Computed values

LiAg$_{3}$O$_{2}$ (Pn$\bar{3}$m), constrained to the Na$_{3}$LiO$_{2}$ lattice by r2SCAN+rVV10 -> calculated band gap 0.0 eV